DFT results

When K2Al2S3Te (C2) is calculated with HSE06 hybrid DFT, the average volume per atom is 28.3 Å3/atom.
When Al3CoNi (P3m1, no. 156) is calculated with GGA-PBEsol, the C33 is 303.5 GPa, the C44 is 88.87 GPa, the Voigt-Reuss-Hill Poisson ratio ν_VRH is 0.249, the longitudinal sound velocity vl (polycrystalline) is 7.320 km/s, the transverse sound velocity vt of the polycrystalline aggregate is 4.231 km/s and the Debye characteristic temperature from elastic data is 588.8 K.